Simulation summary

F-43m AlSb(110) on Fm-3m RbI(100) / r2SCAN+rVV10 / ideal work of separation: 0.20 J m⁻² / minimum atom–atom distance between film and substrate: 2.79 Å / interface dipole (ID): 1.26 eV
HfB2(0001) (P6/mmm) on Co2FeSi(111) (Fm-3m) / r2SCAN+rVV10 / ideal work of separation: 4.81 J m⁻² / minimum atom–atom distance between film and substrate: 2.34 Å / Φ(film) − Φ(substrate): 0.26 eV
CuAlS2(103) (I-42d) on CuGaS2(103) (I-42d), lattice match 4 / r2SCAN+rVV10 / work of separation W_sep: 2.00 J m⁻² / d_min across the interface: 2.26 Å / interfacial dipole step Δ_dip: 0.58 eV
ThNi2(10-11) (P6/mmm) on InS(100) (Pnnm) / r2SCAN+rVV10 (remark: this method failed a lab check: work of separation) / ideal work of separation: 1.87 J m⁻²
I41/a SrMoO4(112) on I-42d SiO2(110) / r2SCAN+rVV10 / ideal work of separation: 1.11 J m⁻² / minimum atom–atom distance between film and substrate: 1.63 Å / interface dipole (ID): -0.53 eV
CuAl2(110) (I4/mcm) on Nb3Au(111) (Pm-3n) / r2SCAN+rVV10 / ideal work of separation: 3.93 J m⁻² / minimum atom–atom distance between film and substrate: 2.51 Å / Φ(film) − Φ(substrate): 0.51 eV
BaTiO3(110) (P4mm) on Ba2ZrO4(001) (I4/mmm) / r2SCAN+rVV10 / ideal work of separation: 0.71 J m⁻² / minimum atom–atom distance between film and substrate: 2.53 Å / interface dipole (ID): 1.13 eV
interface between Zn(0001) and CoSi2(111) / r2SCAN+rVV10 / ideal work of separation: 1.88 J m⁻² / work of adhesion (capped at twice the metal surface energy): 1.15 J m⁻² / Young contact angle θY: 0 degrees / interface spacing: 2.29 Å
ZrSiSe(001) (P4/nmm) on BaPd(010) (Cmcm) / r2SCAN+rVV10 / ideal work of separation: 0.94 J m⁻² / minimum atom–atom distance between film and substrate: 3.13 Å / Φ(film) − Φ(substrate): 2.75 eV
ZrSiS(001) (P4/nmm) on Zr3O(10-11) (R-3c) / r2SCAN+rVV10 / ideal work of separation: 2.00 J m⁻² / minimum atom–atom distance between film and substrate: 2.44 Å / Φ(film) − Φ(substrate): 1.60 eV
I41/amd NbBO4(100) on Pmc21 AlInN2(010) [wurtzite (10-10)] / r2SCAN+rVV10 / ideal work of separation: 1.04 J m⁻² / minimum atom–atom distance between film and substrate: 1.91 Å / interface dipole (ID): 1.09 eV
Pmc21 InGaN2(010) [wurtzite (10-10)] on Cmc21 Ag2GeS3(010) / r2SCAN+rVV10 / ideal work of separation: 1.24 J m⁻² / minimum atom–atom distance between film and substrate: 1.85 Å / interface dipole (ID): -0.35 eV
Ba2ZnN2(110) (I4/mmm) on ScNbO4(010) (P2/c) / r2SCAN+rVV10 / ideal work of separation: 1.17 J m⁻² / minimum atom–atom distance between film and substrate: 2.13 Å / interface dipole (ID): -1.78 eV
NbSb2(001) (C2/m) on Bi2SiO5(100) (Cmc2_1) / r2SCAN+rVV10 (remark: this method failed a lab check: work of separation) / ideal work of separation: 2.47 J m⁻²
SnO2(110) (P4_2/mnm) on ScAlCO(01-12) (R-3m) / r2SCAN+rVV10 / ideal work of separation: 1.72 J m⁻² / minimum atom–atom distance between film and substrate: 1.79 Å / interface dipole (ID): 2.37 eV
Cr2AlC(0001) (P6_3/mmc) on Ca5P3O12F(0001) (P6_3/m) / r2SCAN+rVV10 (remark: this method failed a lab check: work of separation) / ideal work of separation: 0.65 J m⁻²
Ag2BaGeS4(100) (I-42m) on TlSbTe2(0001) (R-3m) / r2SCAN+rVV10 / ideal work of separation: 0.26 J m⁻² / minimum atom–atom distance between film and substrate: 3.28 Å / interface dipole (ID): 0.66 eV
Fm-3m CaF2(110) on P4/nmm SnO(001) / r2SCAN+rVV10 / ideal work of separation: 0.29 J m⁻² / minimum atom–atom distance between film and substrate: 3.37 Å / interface dipole (ID): 0.10 eV
Y2GeO5(20-1) (C2/c) on AlP(110) (F-43m) / r2SCAN+rVV10 / ideal work of separation: 1.33 J m⁻² / minimum atom–atom distance between film and substrate: 1.70 Å / interface dipole (ID): -1.16 eV
interface between Zr(0001) and Li2O(111) / r2SCAN+rVV10 (remark: this method failed a lab check: a work of adhesion's change between two substrates) / ideal work of separation: 0.81 J m⁻² / work of adhesion (capped at twice the metal surface energy): 0.81 J m⁻² / Young contact angle θY: 126 degrees
SrO2(001) (I4/mmm) on LiC(011) (Immm) / r2SCAN+rVV10 / ideal work of separation: 0.80 J m⁻² / minimum atom–atom distance between film and substrate: 1.99 Å / interface dipole (ID): 0.13 eV
Mg2PN3(100) (Cmc2_1) on ZnTe(110) (F-43m) / r2SCAN+rVV10 / ideal work of separation: 0.41 J m⁻² / minimum atom–atom distance between film and substrate: 1.93 Å / interface dipole (ID): -1.00 eV
GaP(110) (F-43m) on Ga2AsP(112) (P-4m2) [zincblende (110)], lattice match 2 / r2SCAN+rVV10 / work of separation W_sep: 1.99 J m⁻² / d_min across the interface: 2.36 Å / interfacial dipole step Δ_dip: 0.03 eV
YRh2(111) (Fd-3m) on InSb(111)A (F-43m) / r2SCAN+rVV10 (remark: this method failed a lab check: work of separation) / ideal work of separation: 2.75 J m⁻²
C(100) (Fd-3m) on Y2GeO5(110) (C2/c) / r2SCAN+rVV10 / ideal work of separation: 1.83 J m⁻² / minimum atom–atom distance between film and substrate: 1.39 Å / interface dipole (ID): 1.57 eV
Ni3Sn4(100) (C2/m) on Ta4AlC3(0001) (P6_3/mmc) / r2SCAN+rVV10 / ideal work of separation: 3.58 J m⁻² / minimum atom–atom distance between film and substrate: 2.52 Å / Φ(film) − Φ(substrate): -0.35 eV
TaO2(110) (P4_2/mnm) on Ag5SbS4(110) (Cmc2_1) / r2SCAN+rVV10 (remark: this method failed a lab check: work of separation) / ideal work of separation: 0.65 J m⁻²
RuAl(110) (Pm-3m) on CrSBr(001) (Pmmn) / r2SCAN+rVV10 (remark: this method failed a lab check: work of separation) / ideal work of separation: 0.52 J m⁻²
YSi2(001) (I4_1/amd) on AgCuS(010) (Cmcm) / r2SCAN+rVV10 (remark: this method failed a lab check: work of separation) / ideal work of separation: 1.37 J m⁻²
Fm-3m Ag(111) on P63/mcm Sc5Ge3(0001) / r2SCAN+rVV10 / ideal work of separation: 2.27 J m⁻² / minimum atom–atom distance between film and substrate: 2.62 Å / Φ(film) − Φ(substrate): 1.93 eV
NiSi(111) (Pnma) on Bi2Te2S(0001) (R-3m) / r2SCAN+rVV10 (remark: this method failed a lab check: work of separation) / ideal work of separation: 1.00 J m⁻²
NbGa3(101) (I4/mmm) on TiSe2(0001) (P-3m1) / r2SCAN+rVV10 / ideal work of separation: 1.02 J m⁻² / minimum atom–atom distance between film and substrate: 2.40 Å / Φ(film) − Φ(substrate): -0.90 eV